Relaxed structures from a DFT study of interstitial H in amorphous In2O3 (in cells of 150 atoms)

They can include metastable forms and reference structures, such as a clean host or a free molecule. Learned potentials proposed many of the starting structures, and made any amorphous part.

A periodic cell (HIn60O90, charge +1), relaxed in r2SCAN:
151
Lattice="12.608 0 0 0 12.608 0 0 0 12.608" pbc="T T T"
H 5.954 1.964 0.143
O 10.974 7.28 0.222
In 7.497 9.296 0.187
O 4.16 11.265 0.435
O 9.466 0.166 0.544
O 2.369 3.135 0.526
In 11.915 5.382 0.622
O 6.734 0.849 0.825
In 11.067 1.557 0.804
O 4.113 5.396 0.918
In 6.012 6.414 1.094
O 8.218 6.697 1.142
O 2.877 8.157 1.071
In 10.623 11.017 1.288
O 12.032 3.31 1.502
O 9.067 9.552 1.536
O 12.116 12.525 1.533
In 4.472 3.358 1.635
In 8.497 4.593 1.596
In 4.508 9.448 1.646
O 6.502 10.305 1.735
O 1.195 5.671 1.824
O 1.792 10.939 1.789
O 9.404 2.653 1.871
In 1.042 8.999 1.91
In 5.325 12.299 1.971
In 10.017 7.712 2.071
O 6.426 4.46 2.187
In 8.332 0.919 2.313
In 1.369 3.487 2.347
O 11.04 5.811 2.528
In 3.201 6.463 2.613
O 11.659 9.132 2.581
O 4.439 1.533 2.663
O 5.163 7.607 2.664
O 9.596 11.851 3.131
In 0.938 12.218 3.101
O 3.192 4.199 3.233
In 7.987 10.411 3.232
O 4.298 10.891 3.179
In 10.78 3.711 3.26
O 1.42 1.625 3.43
O 6.963 12.456 3.464
O 1.644 7.799 3.556
O 8.908 4.787 3.693
In 0.224 6.185 3.711
O 9.353 8.176 4.023
O 0.079 4.073 4.101
In 6.793 4.357 4.343
O 10.855 1.932 4.446
O 7.769 2.473 4.43
O 12.253 11.168 4.43
In 3.424 1.459 4.489
In 5.653 7.929 4.727
O 3.957 6.48 4.762
In 11.333 9.105 4.765
O 6.807 9.807 4.772
O 2.281 12.119 4.899
In 10.545 12.287 5.043
O 7.049 6.325 5.112
In 9.377 6.363 5.106
In 0.35 2.245 5.227
O 11.501 6.943 5.165
In 4.124 11.036 5.201
In 6.827 0.84 5.305
O 5.199 3.437 5.333
In 3.329 4.577 5.381
O 4.855 0.376 5.613
O 1.489 5.844 5.583
In 2.278 7.819 5.636
O 3.982 9.007 5.562
In 9.359 2.625 5.774
O 9.928 10.334 5.774
O 2.409 2.658 5.866
O 8.848 0.455 6.015
O 10.281 4.566 6.114
O 0.612 9.169 6.166
In 0.824 11.382 6.237
O 12.259 0.568 6.327
In 7.956 9.914 6.508
In 12.359 5.369 6.658
O 6.327 8.392 6.87
O 0.076 3.314 7.015
O 7.387 4.441 7.173
In 6.915 6.477 7.323
O 9.047 6.659 7.319
O 6.66 1.443 7.413
O 4.144 11.006 7.375
In 5.661 3.32 7.468
O 3.8 4.412 7.516
In 4.568 9.055 7.819
O 7.129 11.412 7.833
O 9.499 2.443 7.876
O 12.062 7.002 7.949
O 2.748 7.916 7.87
In 5.178 0.038 8.016
In 2.141 3.081 8.115
In 9.345 4.622 8.111
In 8.631 0.425 8.169
In 11.62 1.941 8.206
O 1.287 10.959 8.182
O 8.723 9.261 8.312
In 0.769 8.873 8.377
O 1.409 5.114 8.542
In 10.266 7.987 8.481
O 10.753 0.12 8.565
O 3.377 1.211 8.562
In 3.28 6.036 8.788
O 5.385 6.576 8.786
O 0.814 1.821 9.257
O 11.15 4.123 9.264
O 11.524 9.534 9.314
In 1.783 12.498 9.444
O 5.51 3.162 9.526
O 5.502 9.376 9.726
In 7.574 10.218 9.679
In 12.467 5.812 9.785
O 8.78 12.011 10.049
O 8.537 4.854 10.052
O 5.415 0.125 10.174
In 11.014 11.482 10.172
O 10.607 6.942 10.275
O 0.844 7.731 10.254
O 2.782 3.495 10.443
In 4.201 1.86 10.567
In 5.788 7.394 10.672
O 2.857 10.268 10.817
In 10.022 3.373 10.889
In 6.836 3.811 10.884
O 3.502 6.641 10.863
O 0.316 11.956 10.902
O 7.892 8.211 10.982
In 4.832 10.954 11.112
O 8.264 2.276 11.166
O 2.523 0.708 11.374
In 1.112 2.421 11.355
In 11.678 8.631 11.353
O 11.619 2.139 11.507
O 0.564 4.932 11.606
In 8.978 6.464 11.558
In 2.395 8.349 11.556
O 6.943 10.905 11.586
In 7.857 0.263 11.73
O 6.619 5.689 11.765
O 10.55 10.332 11.887
In 2.702 4.967 11.999
O 5.38 2.714 12.338
In 1.766 11.418 12.356
O 9.858 4.71 12.536
O 0.718 9.342 12.475
O 5.584 8.258 12.603

A periodic cell (HIn60O90, charge +1), relaxed in HSE06:
151
Lattice="12.608 0 0 0 12.608 0 0 0 12.608" pbc="T T T"
H 5.932 1.954 0.133
O 10.962 7.282 0.222
In 7.5 9.296 0.172
O 4.178 11.249 0.431
O 9.47 0.178 0.53
O 2.333 3.133 0.531
In 11.921 5.391 0.64
O 6.735 0.82 0.804
In 11.063 1.574 0.827
O 4.099 5.38 0.923
In 6.007 6.397 1.08
O 8.216 6.675 1.135
O 2.885 8.166 1.083
In 10.606 11.026 1.278
O 12.024 3.319 1.531
O 9.064 9.55 1.531
In 4.458 3.352 1.637
In 8.505 4.595 1.613
In 4.53 9.436 1.639
O 12.062 12.538 1.57
O 6.509 10.31 1.711
O 1.75 10.965 1.76
O 9.393 2.645 1.892
O 1.198 5.663 1.858
In 1.052 9.013 1.916
In 5.312 12.301 1.963
In 10.024 7.714 2.07
O 6.433 4.458 2.189
In 8.324 0.905 2.274
In 1.363 3.49 2.362
O 11.054 5.82 2.532
In 3.198 6.464 2.608
O 11.672 9.127 2.585
O 4.415 1.527 2.652
O 5.177 7.594 2.653
O 9.571 11.852 3.118
In 0.908 12.224 3.092
O 3.19 4.177 3.236
In 7.965 10.435 3.206
O 4.318 10.876 3.166
In 10.786 3.718 3.269
O 1.396 1.62 3.439
O 6.96 12.486 3.452
O 1.637 7.801 3.554
O 8.925 4.786 3.697
In 0.229 6.185 3.722
O 9.393 8.135 4.024
O 0.074 4.077 4.117
In 6.788 4.375 4.335
O 12.239 11.179 4.428
In 3.394 1.444 4.476
O 10.852 1.951 4.461
O 7.751 2.513 4.495
O 3.944 6.477 4.735
In 5.654 7.916 4.717
O 6.862 9.756 4.75
In 11.325 9.097 4.755
O 2.267 12.101 4.883
In 10.53 12.286 5.028
O 7.052 6.317 5.126
In 9.392 6.351 5.12
In 0.345 2.254 5.24
O 11.516 6.935 5.176
In 4.107 11.033 5.181
In 6.819 0.856 5.3
O 5.209 3.498 5.36
In 3.33 4.579 5.381
O 3.987 9.004 5.538
O 4.847 0.373 5.564
O 1.496 5.854 5.598
In 2.281 7.827 5.623
In 9.365 2.632 5.78
O 9.929 10.332 5.758
O 2.411 2.661 5.854
O 8.847 0.463 6.005
O 10.27 4.569 6.141
O 0.614 9.176 6.166
In 0.808 11.387 6.225
O 12.254 0.572 6.318
In 7.968 9.907 6.498
In 12.36 5.381 6.658
O 6.32 8.391 6.854
O 0.081 3.329 7.024
O 7.367 4.472 7.268
In 6.921 6.495 7.33
O 9.05 6.656 7.332
O 4.188 10.999 7.34
O 6.627 1.439 7.399
In 5.659 3.332 7.479
O 3.788 4.413 7.53
In 4.579 9.055 7.809
O 7.159 11.416 7.809
O 9.497 2.442 7.87
O 2.76 7.929 7.856
In 5.167 0.04 8.005
O 12.053 6.994 7.957
In 2.138 3.097 8.126
In 9.336 4.622 8.134
In 8.648 0.421 8.15
In 11.617 1.968 8.212
O 1.296 10.973 8.163
O 8.712 9.242 8.308
In 0.766 8.886 8.367
In 10.262 7.979 8.497
O 10.761 0.155 8.6
O 3.362 1.212 8.553
O 1.421 5.12 8.574
In 3.279 6.058 8.781
O 5.379 6.606 8.788
O 0.809 1.833 9.257
O 11.138 4.121 9.285
O 11.518 9.534 9.307
In 1.766 12.519 9.42
O 5.52 3.135 9.535
In 7.572 10.237 9.649
O 5.521 9.378 9.713
In 12.473 5.824 9.79
O 8.776 12.02 10.031
O 5.374 0.094 10.148
O 8.554 4.855 10.088
O 0.844 7.759 10.232
In 11.034 11.475 10.161
O 10.618 6.952 10.285
O 2.771 3.465 10.466
In 4.198 1.844 10.555
In 5.812 7.394 10.668
O 2.888 10.219 10.846
In 10.03 3.38 10.916
In 6.841 3.808 10.879
O 3.479 6.62 10.864
O 0.338 11.933 10.884
O 7.901 8.188 11
In 4.846 10.935 11.113
O 8.271 2.286 11.179
O 2.524 0.687 11.358
In 1.128 2.383 11.368
In 11.687 8.63 11.356
O 11.642 2.167 11.549
O 0.568 5.009 11.626
In 9.003 6.463 11.579
In 2.392 8.318 11.562
O 6.963 10.9 11.563
In 7.876 0.263 11.718
O 6.582 5.672 11.755
O 10.589 10.345 11.885
In 2.695 4.949 11.994
O 5.361 2.696 12.343
In 1.79 11.383 12.323
O 0.728 9.304 12.481
O 9.868 4.706 12.559
O 5.6 8.246 12.597

A periodic cell (HIn60O90, charge +1), relaxed in r2SCAN:
151
Lattice="12.608 0 0 0 12.608 0 0 0 12.608" pbc="T T T"
O 5.625 8.265 0.009
H 5.937 1.982 0.154
O 10.94 7.296 0.207
In 7.563 9.282 0.209
O 9.414 0.284 0.484
O 4.203 11.25 0.465
O 2.356 3.167 0.557
In 11.903 5.399 0.61
O 6.704 0.863 0.828
In 11.044 1.644 0.807
O 4.113 5.405 0.928
O 2.919 8.179 1.044
In 6.017 6.414 1.1
O 8.215 6.744 1.145
In 10.513 11.195 1.123
O 12.037 3.345 1.517
O 9.196 9.589 1.548
O 12.087 12.564 1.478
In 4.453 3.361 1.637
In 8.517 4.641 1.619
In 4.567 9.431 1.651
O 1.164 5.728 1.821
O 6.581 10.257 1.768
O 1.766 10.972 1.787
O 9.401 2.692 1.889
In 1.134 8.995 1.947
In 5.326 12.297 1.994
In 10.035 7.701 2.092
O 6.428 4.471 2.186
In 8.29 0.98 2.319
In 1.352 3.561 2.38
O 10.965 5.766 2.494
O 4.428 1.539 2.672
In 3.247 6.449 2.654
O 5.178 7.591 2.687
O 11.921 8.513 2.845
O 9.596 11.915 3.078
In 0.898 12.259 3.081
O 3.196 4.237 3.248
O 4.325 10.863 3.188
In 10.782 3.749 3.291
In 8.054 10.407 3.266
O 1.399 1.661 3.426
O 6.963 12.45 3.46
In 0.168 6.361 3.644
O 1.839 7.794 3.577
O 8.872 4.789 3.724
O 9.333 8.196 4.029
O 0.069 4.159 4.128
In 6.768 4.36 4.346
O 10.848 1.955 4.441
O 7.745 2.46 4.404
O 12.23 11.118 4.351
In 3.408 1.469 4.495
In 5.68 7.946 4.746
In 11.337 9.063 4.84
O 6.829 9.819 4.786
O 4.041 6.466 4.852
O 2.266 12.119 4.868
In 10.553 12.299 5.006
O 7.054 6.33 5.132
In 9.334 6.367 5.119
In 0.333 2.277 5.221
O 11.454 6.888 5.215
In 4.109 11.044 5.207
In 6.807 0.831 5.298
O 5.183 3.42 5.334
In 3.318 4.586 5.407
O 4.835 0.377 5.612
O 1.5 5.87 5.579
O 4.018 9.023 5.597
In 2.336 7.802 5.661
O 9.914 10.354 5.732
In 9.33 2.622 5.763
O 2.396 2.663 5.876
O 8.839 0.45 5.992
O 10.244 4.549 6.117
O 0.614 9.157 6.161
In 0.809 11.368 6.199
O 12.256 0.547 6.253
In 7.961 9.922 6.527
In 12.346 5.373 6.595
O 6.357 8.405 6.91
O 0.064 3.324 7.018
O 7.37 4.435 7.168
In 6.897 6.468 7.335
O 9.03 6.668 7.335
O 6.653 1.435 7.407
O 4.131 11.024 7.396
In 5.652 3.308 7.468
O 3.801 4.403 7.535
In 4.584 9.077 7.831
O 7.117 11.409 7.849
O 9.476 2.441 7.871
O 12.078 6.99 7.943
O 2.765 7.93 7.893
In 5.186 0.036 8.047
In 8.626 0.428 8.147
In 2.139 3.085 8.128
In 9.332 4.621 8.103
In 11.601 1.982 8.228
O 1.273 10.968 8.155
O 8.796 9.328 8.321
In 0.782 8.873 8.374
O 10.76 0.131 8.509
In 10.278 7.974 8.478
O 3.384 1.201 8.591
O 1.429 5.11 8.56
In 3.289 6.039 8.803
O 5.389 6.573 8.81
O 0.81 1.824 9.256
O 11.139 4.109 9.26
O 11.542 9.525 9.303
In 1.776 12.495 9.435
O 5.502 3.148 9.527
O 5.513 9.388 9.743
In 7.599 10.22 9.696
In 12.472 5.808 9.768
O 8.527 4.877 10.039
O 8.774 12.048 10.034
In 11.008 11.479 10.098
O 5.451 0.138 10.223
O 10.623 6.936 10.268
O 0.848 7.742 10.265
O 2.781 3.495 10.468
In 4.192 1.86 10.59
In 5.793 7.409 10.686
O 2.857 10.291 10.838
In 9.995 3.384 10.88
In 6.815 3.841 10.873
O 3.506 6.652 10.876
O 0.296 11.939 10.873
O 7.915 8.225 10.98
O 8.23 2.305 11.148
In 4.849 10.95 11.141
O 2.498 0.708 11.388
In 1.106 2.437 11.366
In 11.681 8.639 11.351
O 11.612 2.17 11.5
O 0.558 4.94 11.601
In 8.991 6.476 11.554
In 2.39 8.366 11.565
O 6.975 10.895 11.611
In 7.777 0.302 11.682
O 6.626 5.706 11.77
O 10.507 10.346 11.812
In 2.693 4.986 12.011
O 5.362 2.73 12.342
In 1.723 11.422 12.349
O 9.844 4.718 12.527
O 0.693 9.347 12.517

A periodic cell (HIn60O90, charge +1), relaxed in HSE06:
151
Lattice="12.608 0 0 0 12.608 0 0 0 12.608" pbc="T T T"
O 5.634 8.256 0.002
H 5.915 1.968 0.146
O 10.928 7.301 0.203
In 7.56 9.284 0.194
O 9.424 0.294 0.476
O 4.228 11.241 0.463
O 2.32 3.166 0.567
In 11.911 5.409 0.626
O 6.711 0.836 0.812
In 11.048 1.656 0.831
O 4.098 5.391 0.935
In 6.009 6.399 1.085
O 8.211 6.721 1.138
O 2.927 8.186 1.052
In 10.499 11.2 1.112
O 12.029 3.351 1.542
O 9.192 9.589 1.539
O 12.043 12.57 1.505
In 4.431 3.355 1.636
In 8.521 4.644 1.638
In 4.582 9.424 1.644
O 6.586 10.26 1.744
O 1.161 5.718 1.849
O 1.727 10.982 1.754
O 9.39 2.686 1.903
In 1.145 8.995 1.947
In 5.315 12.305 1.989
In 10.041 7.702 2.09
O 6.434 4.473 2.189
In 8.288 0.97 2.287
In 1.343 3.561 2.4
O 10.973 5.771 2.494
O 4.4 1.537 2.664
In 3.248 6.443 2.658
O 5.186 7.581 2.675
O 11.935 8.507 2.837
O 9.575 11.915 3.073
In 0.874 12.253 3.069
O 3.19 4.225 3.25
In 8.03 10.438 3.235
O 4.35 10.853 3.176
In 10.787 3.759 3.296
O 1.372 1.647 3.434
O 6.96 12.483 3.45
In 0.17 6.361 3.646
O 1.838 7.784 3.574
O 8.887 4.792 3.727
O 9.376 8.157 4.031
O 0.064 4.158 4.145
In 6.765 4.378 4.337
O 12.22 11.101 4.327
O 10.844 1.979 4.448
In 3.37 1.442 4.481
O 7.733 2.5 4.471
In 5.683 7.933 4.736
O 4.035 6.46 4.829
In 11.335 9.05 4.824
O 6.887 9.771 4.763
O 2.261 12.089 4.846
In 10.547 12.285 4.997
O 7.061 6.323 5.146
In 9.347 6.357 5.132
In 0.319 2.272 5.236
O 11.472 6.877 5.215
In 4.105 11.038 5.188
In 6.802 0.852 5.296
O 5.199 3.483 5.364
In 3.322 4.584 5.409
O 4.831 0.376 5.56
O 1.513 5.871 5.603
In 2.343 7.8 5.65
O 4.023 9.018 5.574
O 9.932 10.342 5.738
In 9.346 2.625 5.77
O 2.392 2.66 5.863
O 8.843 0.456 5.984
O 12.247 0.511 6.198
O 10.229 4.554 6.151
O 0.617 9.155 6.159
In 0.8 11.355 6.173
In 7.978 9.918 6.517
In 12.347 5.377 6.588
O 6.351 8.412 6.888
O 0.058 3.326 7.027
O 7.34 4.478 7.283
In 6.901 6.497 7.343
O 9.033 6.668 7.345
O 6.62 1.433 7.394
O 4.185 11.014 7.361
In 5.648 3.321 7.481
O 3.788 4.402 7.551
In 4.595 9.072 7.824
O 7.154 11.418 7.825
O 9.457 2.451 7.868
O 12.066 6.974 7.947
O 2.774 7.941 7.878
In 5.18 0.036 8.04
In 8.646 0.432 8.129
In 2.137 3.096 8.134
In 9.312 4.628 8.129
O 1.29 10.981 8.129
In 11.58 2.063 8.293
O 8.771 9.294 8.32
In 0.781 8.888 8.361
In 10.277 7.97 8.486
O 10.778 0.197 8.553
O 3.369 1.199 8.582
O 1.437 5.106 8.596
In 3.282 6.059 8.796
O 5.372 6.623 8.804
O 0.809 1.843 9.262
O 11.121 4.102 9.288
O 11.535 9.531 9.286
In 1.756 12.52 9.406
O 5.507 3.125 9.539
O 5.534 9.396 9.732
In 7.597 10.244 9.668
In 12.48 5.826 9.772
O 8.775 12.06 10.014
O 8.543 4.88 10.083
In 11.028 11.48 10.082
O 5.41 0.109 10.197
O 0.847 7.775 10.237
O 10.634 6.948 10.273
O 2.772 3.466 10.497
In 4.189 1.844 10.581
In 5.814 7.413 10.682
O 0.32 11.915 10.848
In 9.993 3.396 10.923
In 6.815 3.84 10.871
O 3.478 6.631 10.875
O 2.889 10.243 10.87
O 7.922 8.204 11.001
In 4.864 10.934 11.144
O 8.231 2.315 11.166
In 11.688 8.643 11.348
O 2.496 0.687 11.376
In 1.124 2.402 11.384
O 11.631 2.2 11.539
O 0.56 5.018 11.618
In 9.02 6.482 11.576
In 2.387 8.335 11.57
O 6.997 10.897 11.586
In 7.803 0.303 11.677
O 6.577 5.691 11.757
O 10.549 10.367 11.805
In 2.686 4.97 12.009
In 1.742 11.386 12.316
O 5.341 2.707 12.351
O 0.702 9.309 12.517
O 9.853 4.721 12.554

A periodic cell (HIn60O90, charge +1), relaxed in r2SCAN:
151
Lattice="12.608 0 0 0 12.608 0 0 0 12.608" pbc="T T T"
O 11.006 7.29 0.241
In 7.499 9.297 0.19
H 6.202 1.661 0.408
O 4.166 11.266 0.447
O 2.353 3.133 0.51
O 9.425 0.169 0.596
In 11.922 5.385 0.625
O 6.713 0.863 0.812
In 11.058 1.562 0.801
O 4.106 5.41 0.912
In 6.012 6.413 1.094
O 8.224 6.718 1.141
O 2.871 8.156 1.071
In 10.625 11.016 1.303
O 12.036 3.31 1.502
O 9.064 9.558 1.543
O 12.099 12.534 1.545
In 4.485 3.339 1.567
In 8.513 4.621 1.609
In 4.51 9.433 1.639
O 6.499 10.328 1.73
O 1.197 5.666 1.841
O 1.786 10.951 1.788
O 9.408 2.668 1.864
In 1.042 9.007 1.911
In 5.285 12.272 2.013
In 10.025 7.719 2.072
O 6.441 4.469 2.181
In 1.379 3.485 2.343
In 8.377 0.95 2.4
O 11.036 5.807 2.533
O 4.442 1.523 2.647
In 3.199 6.454 2.608
O 11.656 9.152 2.58
O 5.17 7.608 2.662
In 0.931 12.221 3.107
O 3.216 4.17 3.219
In 7.984 10.415 3.23
O 4.285 10.843 3.199
O 9.596 11.852 3.162
In 10.793 3.713 3.262
O 1.423 1.625 3.431
O 6.954 12.47 3.438
O 1.638 7.805 3.558
O 8.912 4.777 3.711
In 0.226 6.183 3.719
O 9.361 8.173 4.028
O 0.088 4.069 4.104
In 6.791 4.352 4.337
O 10.848 1.932 4.442
O 7.776 2.448 4.392
O 12.257 11.162 4.437
In 3.431 1.475 4.479
O 3.953 6.476 4.748
In 5.652 7.934 4.723
In 11.336 9.104 4.772
O 6.81 9.816 4.771
O 2.277 12.123 4.903
O 7.045 6.327 5.103
In 9.381 6.36 5.115
In 10.556 12.282 5.069
In 0.356 2.245 5.231
O 11.505 6.942 5.173
In 4.106 11.032 5.22
In 6.816 0.838 5.306
O 5.207 3.42 5.331
In 3.334 4.571 5.371
O 4.849 0.369 5.595
O 1.491 5.842 5.585
In 2.277 7.817 5.636
O 3.984 9 5.577
In 9.353 2.632 5.768
O 9.938 10.33 5.794
O 2.415 2.658 5.868
O 8.84 0.455 6.005
O 10.284 4.564 6.124
O 0.613 9.168 6.172
In 0.826 11.381 6.244
O 12.258 0.567 6.321
In 7.959 9.912 6.509
In 12.366 5.365 6.671
O 6.334 8.394 6.864
O 0.081 3.31 7.019
O 7.39 4.433 7.133
In 6.909 6.471 7.312
O 9.04 6.65 7.328
O 6.658 1.437 7.405
O 4.15 11.007 7.388
In 5.665 3.32 7.476
O 3.804 4.419 7.508
In 4.574 9.05 7.824
O 7.133 11.409 7.837
O 9.493 2.437 7.869
O 2.745 7.921 7.873
In 5.178 0.044 8.037
O 12.057 7 7.958
In 2.155 3.08 8.132
In 9.327 4.612 8.119
In 8.635 0.417 8.159
In 11.618 1.952 8.213
O 1.283 10.961 8.191
O 8.723 9.253 8.311
In 0.767 8.872 8.381
O 1.403 5.118 8.539
In 10.261 7.978 8.49
O 10.759 0.122 8.553
O 3.387 1.214 8.579
In 3.276 6.04 8.78
O 5.379 6.599 8.772
O 0.814 1.819 9.258
O 11.142 4.121 9.267
O 11.521 9.528 9.321
In 1.803 12.504 9.444
O 5.526 3.161 9.521
O 5.506 9.383 9.733
In 7.577 10.209 9.68
In 12.463 5.811 9.793
O 8.805 11.988 10.034
O 8.51 4.818 10.062
O 5.428 0.128 10.184
In 11.034 11.479 10.158
O 10.594 6.937 10.289
O 0.839 7.731 10.26
O 2.772 3.494 10.423
In 4.23 1.881 10.626
In 5.779 7.397 10.67
O 2.868 10.268 10.827
In 10.01 3.378 10.895
O 3.508 6.646 10.854
O 0.324 11.966 10.897
In 6.794 3.773 10.965
O 7.89 8.223 10.979
In 4.839 10.964 11.12
O 8.273 2.256 11.191
O 2.531 0.705 11.38
In 1.11 2.413 11.354
In 11.674 8.635 11.363
O 11.608 2.135 11.505
In 8.944 6.449 11.543
O 0.569 4.938 11.607
In 2.392 8.349 11.557
O 6.959 10.919 11.595
In 7.903 0.246 11.707
O 6.636 5.712 11.764
O 10.558 10.351 11.895
In 2.717 4.957 11.979
O 5.367 2.744 12.32
In 1.767 11.421 12.353
O 9.859 4.723 12.538
O 0.721 9.354 12.475
O 5.586 8.267 12.605

A periodic cell (HIn60O90, charge +1), relaxed in HSE06:
151
Lattice="12.608 0 0 0 12.608 0 0 0 12.608" pbc="T T T"
O 11.006 7.294 0.246
In 7.501 9.301 0.175
H 6.203 1.639 0.397
O 4.183 11.251 0.443
O 2.319 3.132 0.514
O 9.429 0.179 0.588
In 11.93 5.396 0.643
O 6.71 0.844 0.788
In 11.058 1.577 0.826
O 4.095 5.396 0.916
In 6.009 6.397 1.081
O 8.227 6.7 1.133
O 2.878 8.163 1.083
In 10.613 11.018 1.3
O 12.03 3.319 1.528
O 9.057 9.556 1.54
In 4.471 3.329 1.561
In 8.524 4.626 1.626
In 4.53 9.422 1.631
O 12.048 12.545 1.581
O 6.505 10.339 1.705
O 1.747 10.976 1.761
O 9.401 2.661 1.884
O 1.204 5.657 1.876
In 1.049 9.021 1.916
In 5.27 12.273 2.005
In 10.031 7.721 2.07
O 6.454 4.471 2.18
In 8.371 0.941 2.366
In 1.375 3.485 2.358
O 11.052 5.815 2.538
O 4.414 1.512 2.631
In 3.196 6.456 2.601
O 5.186 7.598 2.65
O 11.662 9.16 2.578
In 0.901 12.223 3.1
O 3.217 4.138 3.219
In 7.961 10.443 3.203
O 4.306 10.827 3.187
O 9.572 11.856 3.154
In 10.801 3.721 3.271
O 1.396 1.617 3.439
O 6.948 12.502 3.423
O 1.624 7.809 3.555
O 8.93 4.779 3.715
In 0.232 6.18 3.732
O 9.406 8.13 4.029
O 0.086 4.071 4.12
In 6.789 4.37 4.327
O 7.761 2.485 4.446
O 12.242 11.168 4.434
In 3.397 1.459 4.459
O 10.846 1.952 4.455
O 3.938 6.471 4.712
In 5.654 7.921 4.712
O 6.866 9.766 4.748
In 11.328 9.095 4.761
O 2.263 12.101 4.886
O 7.047 6.32 5.115
In 9.4 6.347 5.13
In 10.542 12.28 5.057
In 0.35 2.252 5.245
O 11.522 6.932 5.186
In 4.091 11.029 5.199
In 6.806 0.858 5.3
O 5.221 3.485 5.359
In 3.337 4.571 5.368
O 4.841 0.368 5.535
O 1.5 5.852 5.602
In 2.277 7.826 5.622
O 3.988 8.995 5.553
In 9.359 2.636 5.772
O 9.939 10.328 5.779
O 2.417 2.66 5.852
O 8.837 0.462 5.995
O 10.273 4.564 6.152
O 0.614 9.173 6.174
In 0.81 11.384 6.232
O 12.25 0.565 6.307
In 7.971 9.906 6.5
In 12.369 5.376 6.674
O 6.326 8.395 6.847
O 0.086 3.323 7.029
O 7.37 4.467 7.227
In 6.916 6.492 7.319
O 9.044 6.646 7.341
O 6.62 1.434 7.388
O 4.2 11.002 7.35
In 5.662 3.334 7.487
O 3.789 4.421 7.521
In 4.584 9.051 7.814
O 7.167 11.414 7.818
O 9.487 2.435 7.861
O 2.756 7.935 7.86
In 5.165 0.049 8.03
O 12.046 6.99 7.97
In 8.656 0.411 8.14
In 2.154 3.094 8.145
In 9.315 4.609 8.143
In 11.611 1.987 8.228
O 1.296 10.974 8.171
O 8.71 9.231 8.306
In 0.764 8.885 8.373
In 10.256 7.97 8.508
O 10.769 0.161 8.589
O 3.369 1.214 8.57
O 1.412 5.124 8.57
In 3.273 6.062 8.771
O 5.372 6.629 8.773
O 0.807 1.832 9.261
O 11.128 4.115 9.289
O 11.515 9.527 9.316
In 1.785 12.527 9.422
O 5.533 3.134 9.53
O 5.524 9.386 9.721
In 7.577 10.224 9.654
In 12.466 5.823 9.8
O 8.807 11.992 10.017
O 8.523 4.812 10.097
In 11.05 11.472 10.149
O 5.381 0.099 10.161
O 0.838 7.759 10.239
O 10.598 6.946 10.303
O 2.76 3.465 10.446
In 4.227 1.867 10.622
In 5.798 7.399 10.666
In 10.014 3.383 10.924
O 3.488 6.627 10.854
O 2.897 10.22 10.857
O 0.345 11.941 10.878
In 6.79 3.764 10.968
O 7.895 8.205 10.994
In 4.851 10.945 11.122
O 8.278 2.26 11.204
O 2.528 0.687 11.368
In 1.124 2.377 11.366
In 11.681 8.635 11.368
O 11.628 2.161 11.547
O 0.575 5.015 11.628
In 8.955 6.444 11.559
In 2.388 8.319 11.564
O 6.977 10.92 11.572
In 7.93 0.244 11.697
O 6.61 5.7 11.755
O 10.594 10.364 11.896
In 2.711 4.94 11.974
O 5.353 2.733 12.321
In 1.788 11.388 12.322
O 0.731 9.319 12.48
O 9.867 4.721 12.561
O 5.601 8.257 12.599
